* Ba2PdPtGa6 [R-3m]: r2SCAN E_f -0.62 eV per atom
* Na2CeTeO6 [R-3]: r2SCAN E_f -2.19 eV per atom